compound; symmetry; case; method; shortest C–Te separation, defect charge +1 [Å]; C off-site displacement, q = +1 [Å]; shortest C–Te separation, defect charge 0 [Å]; C off-site displacement, q = 0 [Å]; shortest C–Te separation, defect charge -1 [Å]; C off-site displacement, q = -1 [Å]
BiSbTe3; P2/m, No. 10; C at the Sb position, alloy with ordered site occupancies; r2SCAN+rVV10; 2.08; 1.34; 2.09; 1.33; 2.24; 0.57